First-principles data

At the r2SCAN level, ZnPd₂Ni (space group #123) (remark: the magnetic order is undecided) shows a largest atomic moment of 0.91 μB, a magnetisation of 0.21 T, a size of the spin polarisation at Fermi level of 60 % and a lead of parallel spins over the best other order of 2 meV per magnetic atom.
At the r2SCAN level, CoY (space group #62) shows a largest atomic moment of 1.48 μB, a magnetisation of 0.00 T, a size of the spin polarisation at Fermi level of 0.00 % and a lead of parallel spins over the best other order of -32 meV per magnetic atom. When CoY (amorphous) is measured, the saturation moment per atom is 0.3 μB (film, 4.2 K).
According to r²SCAN+U+rVV10, Fe₂NiCl₆ (space group #15) has a largest atomic moment of 3.47 μB, a magnetisation of 0.00 T and a lead of parallel spins over the best other order of -25 meV per magnetic atom.
According to r²SCAN+U, TlFeO₄C (space group #189) has a largest atomic moment of 3.78 μB, a magnetisation of 0.00 T and a lead of parallel spins over the best other order of -155 meV per magnetic atom.
At the r²SCAN+U level, MnKO₂ (space group #63) shows a largest atomic moment of 3.19 μB, a magnetisation of 0.00 T and a lead of parallel spins over the best other order of -53 meV per magnetic atom.
At the r²SCAN+rVV10 level, MgCr2ZrTe5 (space group C2/m) shows a largest atomic moment of 3.56 μB, a magnetisation of 0.33 T, a size of the spin polarisation at Fermi level of 54 % and a lead of parallel spins over the best other order of 18 meV per magnetic atom.
According to r2SCAN, Ba₂As (space group #166) (remark: the magnetic order is undecided) has a largest atomic moment of 0.05 μB, a magnetisation of 0.07 T and a size of the spin polarisation at Fermi level of 38 %.
According to r²SCAN+rVV10, MnLaAsTe (space group #119) has a largest atomic moment of 4.02 μB, a magnetisation of 0.00 T and a lead of parallel spins over the best other order of -391 meV per magnetic atom.
At the r2SCAN level, Ag2RhHfO5 (space group P21) (remark: the magnetic order is undecided) shows a largest atomic moment of 0.70 μB, a magnetisation of 0.03 T, a size of the spin polarisation at Fermi level of 11 % and a lead of parallel spins over the best other order of -6 meV per magnetic atom.
At the r2SCAN level, Ti₂C₃N₆ (space group #167) (remark: the magnetic order is undecided) shows a largest atomic moment of 0.67 μB, a magnetisation of 0.18 T, a size of the spin polarisation at Fermi level of 100 % and a lead of parallel spins over the best other order of 0.0 meV per magnetic atom.
According to r²SCAN+rVV10, Ba6Ca3SiSb2N2 (space group P-3m1) (remark: the magnetic order is undecided) has a largest atomic moment of 0.03 μB, a magnetisation of 0.03 T and a size of the spin polarisation at Fermi level of 7 %.
According to r²SCAN+U, Cu₂Y₂O₅ (space group #11) has a largest atomic moment of 0.62 μB, a magnetisation of 0.00 T and a lead of parallel spins over the best other order of -35 meV per magnetic atom.